Formula & Space group & Method & Shear modulus [GPa] & Young's modulus (Y) [GPa] \\
\hline
VW2Se2S2 & P-1 & r2SCAN+rVV10 & 70 & 170 \\
ZnSc8Hf6N15 & C2/m, no. 12 & DFT (PBEsol) & 170 & 412 \\
Ni4Be8Ge & I4/m & DFT (r2SCAN) & 101 & 252 \\
Pm2GeO5 & P2_1/c, no. 14 & DFT (r2SCAN) & 53 & 140 \\